Within PET-OMat-S (machine-learned potential), hexagonal Nb5N6 in P6_3/mcm is found to have a heat of formation of -1.05 eV atom⁻¹.
hexagonal TiP (titanium(III) phosphide) in P-6m2 was studied in AM05 (remark: doubtful: it includes the strain energy of another functional's geometry), where its heat of formation equals -1.05 eV atom⁻¹. Measurements on TiP (hexagonal, P63/mmc) find a formation enthalpy of -283 kJ/mol (298 K).
Within LDA, ZnCuO2 in P4mm (remark: doubtful: it includes the strain energy of another functional's geometry) is found to have a heat of formation of -0.90 eV atom⁻¹.
Within PBEsol, cubic W4AlS8 in F-43m is found to have a heat of formation of -0.80 eV atom⁻¹.
tetragonal SrMgSe2 in P4/mmm was studied in PBEsol, where its heat of formation equals -1.52 eV atom⁻¹.
Within MACE-MPA-0 (machine-learned potential), tetragonal AuAg9In2 in P4/mmm is found to have a heat of formation of -0.05 eV atom⁻¹.
Within PET-OMat-S (machine-learned potential), CdCoS2 in R3m is found to have a heat of formation of -0.32 eV atom⁻¹.
Within MACE-MPA-0 (machine-learned potential), monoclinic Mg4CdPdAs4 in Pm is found to have a heat of formation of -0.43 eV atom⁻¹.
cubic Cu2WO4 in Fd-3m was studied in PBEsol, where its heat of formation equals -1.23 eV atom⁻¹.
monoclinic In5Al2GaS8 in C2 was studied in optB88-vdW (remark: doubtful: it includes the strain energy of another functional's geometry), where its heat of formation equals -0.83 eV atom⁻¹.
Within PET-MAD-S 1.6 (machine-learned potential), tetragonal CdHgSTe in P4/mmm is found to have a heat of formation of -0.27 eV atom⁻¹.
Within PBEsol, orthorhombic NiCuAl in Pmmm is found to have a heat of formation of 0.10 eV atom⁻¹.
Within PET-OMat-S (machine-learned potential), trigonal Ga3Al3N5P in P3m1 is found to have a heat of formation of -0.79 eV atom⁻¹.
FeV2P2O10 in P21/c was studied in PBE+U, where its heat of formation equals -2.52 eV atom⁻¹.
Within PW91, Sc3GaO6 in R3 (remark: doubtful: it includes the strain energy of another functional's geometry) is found to have a heat of formation of -3.13 eV atom⁻¹.
Within LDA, CuCoP in P-62m (remark: doubtful: it includes the strain energy of another functional's geometry) is found to have a heat of formation of -0.12 eV atom⁻¹.
monoclinic In2Ga3AlP6 in Cm was studied in PBE, where its heat of formation equals -0.38 eV atom⁻¹.
In2GaPSb2 in P3m1 was studied in PBEsol+D3(BJ), where its heat of formation equals -0.03 eV atom⁻¹.
cubic InB3P4 in P-43m was studied in MACE-MPA-0 (machine-learned potential), where its heat of formation equals 0.05 eV atom⁻¹.
Within PBEsol, ZrSi3C2Ge2 in Pm is found to have a heat of formation of 0.10 eV atom⁻¹.
cubic CoNi3Si8 in Pm-3m was studied in PBE, where its heat of formation equals -0.37 eV atom⁻¹.
rhombohedral InBSb2 in R3m was studied in PBE, where its heat of formation equals 0.43 eV atom⁻¹.
C14 ZrCr2 in P6_3/mmc was studied in r2SCAN, where its heat of formation equals 0.19 eV atom⁻¹.
Within PET-OMat-S (machine-learned potential), 1T-iridium ditelluride (remark: doubtful: it includes the strain energy of another functional's geometry) is found to have a heat of formation of -0.25 eV atom⁻¹.
AlSb (aluminium antimonide) was studied in r2SCAN, where its heat of formation equals -0.26 eV atom⁻¹. Measurements on AlSb (F-43m) find a formation enthalpy of -0.26092 eV/atom (298 K).
Within rVV10, trigonal Sn2Re2SeTe7 in P3m1 is found to have a heat of formation of 0.16 eV atom⁻¹.
Within PBEsol, Pb2HfTaO6 in P4/mmm is found to have a heat of formation of -2.38 eV atom⁻¹.
Sn2Si3C5 in R3m was studied in PBEsol, where its heat of formation equals 0.29 eV atom⁻¹.
Within PET-OMat-S (machine-learned potential), rhombohedral Zr5SiN8 in R-3m is found to have a heat of formation of -1.33 eV atom⁻¹.
monoclinic ordered Ta0.5Nb0.5C in C2 was studied in PET-OMAD-S (machine-learned potential), where its heat of formation equals -0.66 eV atom⁻¹.
Within MACE-MPA-0 (machine-learned potential), Y2O3 in P-421c is found to have a heat of formation of -3.50 eV atom⁻¹. Experiment gives Y2O3 (C-type, Ia-3) a formation enthalpy of -3.949 eV/atom.
Ge3Si3N8 in P-6 was studied in PET-MAD-S 1.6+D3(BJ) (machine-learned potential), where its heat of formation equals -0.80 eV atom⁻¹.